First-principles data

Within r2SCAN ΔSCF on r2SCAN+rVV10 geometries, a surface O atom (bonded to Hf, and to C of the adsorbate; accepting an H bond from O; level with the adsorbate-free surface's top heavy atom) beside reacted CH2 (turned into CH3 (with H from the slab, on O)) on surface-hydroxylated m-HfO2(-111) (2.3 OH_t and 2.3 OH_br per nm²) (surface concentration Γ = 0.76 nm⁻²) (remark: its lab check passed, but had no case like this; other products may be lower) is found to have an O 1s BE (vs. E_vac of the adsorbate-free surface, one-point calibration to experiment) of 535.84 eV, an E_B(O 1s) − E_B(substrate O 1s) of 0.63 eV, an initial-state term of ΔE_B(O 1s) relative to the substrate line of -0.18 eV and a final-state contribution to the O 1s core-level shift relative to the substrate peak of 0.81 eV.
An O atom (in C2H5O3Zn; bonded to H and O; accepting an H bond from O, donating an H bond to O) of the adsorbed product of the step O-ZnEt* + O3 → O-Zn(CH2CH2-OOOH)* (earlier: ZnEt2 binds at O-H and loses Et as C2H6) on hydroxylated wurtzite ZnO(0001), with 5.6 bridging OH per nm² (coverage 0.92 per nm²) was studied in r2SCAN ΔSCF on r2SCAN+rVV10 geometries (remark: its lab check passed, but had no case like this; the slab has an unscreened polarization field; the slab's own field lowers the top's lines by roughly 0.2 eV against the substrate's; the product may have lower forms; less sure, as electrons probably drifted into a level that the hole pulls down), where its O 1s BE (vs. E_vac of the adsorbate-free surface, one-point calibration to experiment) equals 535.91 eV and its E_B(O 1s) − E_B(substrate O 1s) equals 2.63 eV.
Within r2SCAN ΔSCF on r2SCAN+rVV10 geometries, an O atom (bonded to 3 Ru of the surface) of the adsorbed product of the step OMe* → O* + CH3* (earlier: OMe is adsorbed alone) on pristine ruthenium (0001) substrate (surface concentration Γ = 0.99 nm⁻²) (remark: the product may have lower forms) is found to have an O 1s BE (vs. E_F, one-point calibration to experiment) of 530.34 eV.
A surface O atom (bonded to 3 Mg, and to Si of the adsorbate; 0.2 Å above the adsorbate-free surface's top heavy atom) beside the adsorbed product of the step O-H* + SiMe3(NMe2) → O-SiMe3* + HNMe2 on hydroxylated MgO(111) substrate with 13.1 × 10¹⁴ bridging OH groups/cm² (surface concentration Γ = 1.09 nm⁻²) was studied in PBEsol ΔSCF on r2SCAN+rVV10 geometries (remark: its lab check passed, but had no case like this; the product may have lower forms), where its O 1s BE (vs. E_vac of the adsorbate-free surface, one-point calibration to experiment) equals 533.75 eV and its E_B(O 1s) − E_B(substrate O 1s) equals 1.39 eV.
An O atom (bonded to 2 Hf at 1.98 to 2.00 Å and 1 W at 2.12 Å; 2.2 Å into the amorphous HfO2 from the electrode's outer plane) in a stack of amorphous HfO2 between W(110) electrodes was studied in LAK ΔSCF on r2SCAN geometries (remark: atoms' shifts narrowly missed their lab check; one small model of the interface; the stack has a lower, rebuilt form; the oxide's binding energies are probably too high), where its O 1s BE (vs. E_F, calibrated to one measured line) equals 530.82 eV.
An O atom (in C6H15O3Si; bonded to C and Si; one of 2 alike) of reacted Si(OEt)4 (split into C6H15O3Si (on Mo and O) and C2H5O (on Mo)) on O(2×1)/Mo(110) with threefold-hollow adsorption at θ_O = 0.5 (surface concentration Γ = 0.89 nm⁻²) was studied in PBEsol ΔSCF on r2SCAN+rVV10 geometries (remark: its lab check passed, but had no case like this; other products may be lower; the hole is probably overscreened in this small cell), where its O 1s BE (vs. E_F, one-point calibration to experiment) equals 532.62 eV.
Within r2SCAN ΔSCF on r2SCAN+rVV10 geometries, a surface O atom (bonded to Si, and to Hf of the adsorbate; level with the adsorbate-free surface's top heavy atom) beside the adsorbed product of the step O-H* + HfCl4 → O-HfCl3* + HCl on OH-terminated 4H-SiC(0001) (one OH per surface Si atom) (surface concentration Γ = 1.02 nm⁻²) (remark: its lab check passed, but had no case like this; an idealized termination; the product may have lower forms) is found to have an O 1s BE (vs. E_vac of the adsorbate-free surface, one-point calibration to experiment) of 535.30 eV.
Within PBEsol ΔSCF on r2SCAN+rVV10 geometries, an O atom (bonded to H, and to 2 Al and Ni of the surface) of intact adsorbed OH on bare NiAl(110) (coverage 1.08 per nm²) (remark: its lab check passed, but had no case like this) is found to have an O 1s BE (vs. E_F, one-point calibration to experiment) of 532.39 eV.
An O atom (bonded to C and Ti; one of 4 alike) of gaseous tetramethoxotitanium (Ti(OMe)4) (isolated gas-phase molecule) was studied in r2SCAN ΔSCF on r2SCAN+rVV10 geometries, where its O 1s core-electron binding energy (CEBE) relative to vacuum after calibration to a single measured line equals 536.89 eV, its shift in O 1s core ionisation energy relative to oxygen attached to 2 H in H2O gas equals -3.00 eV, its O 1s BE shift, initial-state part (reference: O bonded to 2 H in gas-phase H2O) equals -0.47 eV and its final-state component ΔE_final of the O 1s shift from O bonded to 2 H in H2O gas equals -2.53 eV.
Within PBEsol ΔSCF on r2SCAN+rVV10 geometries, a surface O atom (bonded to H and Si, and to Hf of the adsorbate; level with the adsorbate-free surface's top heavy atom) beside the adsorbed product of the step O-Hf(OEt)3* + H2O → O-Hf(OH)(OEt)2* + EtOH (earlier: Hf(OEt)4 monomer binds at O-H and loses OEt as EtOH) on (101)-oriented α-cristobalite SiO2 with a single-silanol surface concentration of 4.9 × 10¹⁴ cm⁻² (surface concentration Γ = 0.61 nm⁻²) (remark: its lab check passed, but had no case like this; the product may have lower forms) is found to have an O 1s BE (vs. E_vac of the adsorbate-free surface, one-point calibration to experiment) of 539.36 eV and an E_B(O 1s) − E_B(substrate O 1s) of 1.42 eV.
An added O atom (bonded to 3 Al at 1.75 to 1.91 Å; 3.5 Å into the amorphous Al2O3 from the electrode's outer plane) at interstitial O (3.5 Å into the amorphous Al2O3 from the electrode's outer plane) in a stack of amorphous Al2O3 between Mo(110) electrodes with 6.2 more O per nm² was studied in PBEsol ΔSCF on r2SCAN geometries (remark: atoms' shifts narrowly missed their lab check; one small model of the interface; the stack has a lower, rebuilt form; includes a wider rearrangement of the stack; the oxide's binding energies are probably too high), where its O 1s BE (vs. E_F, calibrated to one measured line) equals 531.77 eV.
A surface O atom (bonded to 2 H and Al; donating an H bond to O; level with the adsorbate-free surface's top heavy atom) beside reacted CF3COOH (split into C2F3O2 (on Al) and H (on O)) on amorphous Al2O3 surface with OH at an areal density of 7.2 nm⁻² (surface concentration Γ = 0.90 nm⁻²) was studied in r2SCAN ΔSCF on r2SCAN+rVV10 geometries (remark: its lab check passed, but had no case like this; one small patch, and a learned potential made the glass; the surface is metastable, as it has a lower form; other products may be lower), where its O 1s BE (vs. E_vac of the adsorbate-free surface, one-point calibration to experiment) equals 540.05 eV, its E_B(O 1s) − E_B(substrate O 1s) equals 4.02 eV, its initial-state term of ΔE_B(O 1s) relative to the substrate line equals 2.60 eV and its final-state contribution to the O 1s core-level shift relative to the substrate peak equals 1.42 eV.